{"compound": "ordered BiSbSe1.5S0.5Te", "space_group": "R3m", "method": "PET-OMAD-S+D3(BJ) (machine-learned potential)", "formation energy [eV atom⁻¹]": -0.25}